K2CrF6 (Fm-3m) / PBE / largest local moment 1.58 μ_B / magnetization 0.16 T / magnetic energy difference ΔE = E_other − EFM (lowest-energy other order) 2 meV per magnetic atom
VNi4As2 (P42/mnm) / r2SCAN / largest local moment 2.34 μ_B / magnetization 0.00 T / abs(P(EF)) 0.0 % / magnetic energy difference ΔE = E_other − EFM (lowest-energy other order) -31 meV per magnetic atom
CeMgCo4 (F-43m) / PBE / largest local moment 1.20 μ_B / magnetization 0.51 T / abs(P(EF)) 76 %
ThUF9 (P422) / r²SCAN+U (remark: the magnetic order is undecided) / largest local moment 0.87 μ_B / magnetization 0.08 T / magnetic energy difference ΔE = E_other − EFM (lowest-energy other order) 0.0 meV per magnetic atom
TaNi8 (I4/mmm) / PBE / largest local moment 0.22 μ_B / magnetization 0.14 T / abs(P(EF)) 45 % / magnetic energy difference ΔE = E_other − EFM (lowest-energy other order) 1 meV per magnetic atom
NaCrTc2O6 (Cm) / r²SCAN+U / largest local moment 2.37 μ_B / magnetization 0.00 T / magnetic energy difference ΔE = E_other − EFM (lowest-energy other order) -138 meV per magnetic atom
MgGaCrO4 (P-4m2) / r²SCAN+U / largest local moment 2.45 μ_B / magnetization 0.00 T / magnetic energy difference ΔE = E_other − EFM (lowest-energy other order) -18 meV per magnetic atom
Mg4VO5 (I4/m) / r²SCAN+U / largest local moment 2.20 μ_B / magnetization 0.00 T / magnetic energy difference ΔE = E_other − EFM (lowest-energy other order) -41 meV per magnetic atom
MnFe3B4 (Pm) / PBE / largest local moment 1.61 μ_B / magnetization 1.00 T / abs(P(EF)) 66 % / magnetic energy difference ΔE = E_other − EFM (lowest-energy other order) 54 meV per magnetic atom
GdRu6SnB2 (P4/mmm) / PBE / largest local moment 6.95 μ_B / magnetization 0.53 T / abs(P(EF)) 16 % / magnetic energy difference ΔE = E_other − EFM (lowest-energy other order) 3 meV per magnetic atom
Sr2VO4 (P21/c) / r²SCAN+U (remark: the magnetic order is undecided) / largest local moment 0.69 μ_B / magnetization 0.00 T / magnetic energy difference ΔE = E_other − EFM (lowest-energy other order) 0.0 meV per magnetic atom
Y3CoRuSi3 (Cmc21) / r2SCAN / largest local moment 0.99 μ_B / magnetization 0.00 T / abs(P(EF)) 0.0 % / magnetic energy difference ΔE = E_other − EFM (lowest-energy other order) -14 meV per magnetic atom
CsNaFe2O4 (Pc) / r2SCAN / largest local moment 3.51 μ_B / magnetization 0.00 T / magnetic energy difference ΔE = E_other − EFM (lowest-energy other order) -451 meV per magnetic atom
Gd2MgSiO6 (P21/c) / r2SCAN / largest local moment 6.86 μ_B / magnetization 0.00 T / magnetic energy difference ΔE = E_other − EFM (lowest-energy other order) -2 meV per magnetic atom
CrFe2Ni (P4/mmm) / r2SCAN / largest local moment 2.93 μ_B / magnetization 0.47 T / abs(P(EF)) 79 %
CePt3Cr4O12 (Im-3) / r²SCAN+U / largest local moment 2.38 μ_B / magnetization 0.56 T / abs(P(EF)) 92 % / magnetic energy difference ΔE = E_other − EFM (lowest-energy other order) 15 meV per magnetic atom
KGdSe2 (R-3m) / r2SCAN / largest local moment 6.99 μ_B / magnetization 0.00 T / magnetic energy difference ΔE = E_other − EFM (lowest-energy other order) -2 meV per magnetic atom
SrCaTc2O6 (Pmn21) / r2SCAN / largest local moment 1.51 μ_B / magnetization 0.00 T / magnetic energy difference ΔE = E_other − EFM (lowest-energy other order) -284 meV per magnetic atom
LiFe2F6 (C2) / r2SCAN / largest local moment 3.77 μ_B / magnetization 0.35 T / abs(P(EF)) 60 % / magnetic energy difference ΔE = E_other − EFM (lowest-energy other order) -16 meV per magnetic atom
CoCrVO5 (C2/c) / PBE+U / largest local moment 2.54 μ_B / magnetization 0.00 T / magnetic energy difference ΔE = E_other − EFM (lowest-energy other order) -12 meV per magnetic atom
Ca2PbIrO6 (P21/c) / r2SCAN / largest local moment 0.49 μ_B / magnetization 0.00 T / magnetic energy difference ΔE = E_other − EFM (lowest-energy other order) -9 meV per magnetic atom
KO3 (I4/mcm) / PBEsol / largest local moment 0.27 μ_B / magnetization 0.00 T / magnetic energy difference ΔE = E_other − EFM (lowest-energy other order) -3 meV per magnetic atom
Y2FeAlO6 (P21/c) / r²SCAN+U / largest local moment 4.00 μ_B / magnetization 0.00 T / magnetic energy difference ΔE = E_other − EFM (lowest-energy other order) -7.3 meV per magnetic atom
NiCoFe2Se8 (P2) / r²SCAN+rVV10 / largest local moment 1.26 μ_B / magnetization 0.17 T / abs(P(EF)) 99 % / magnetic energy difference ΔE = E_other − EFM (lowest-energy other order) 13 meV per magnetic atom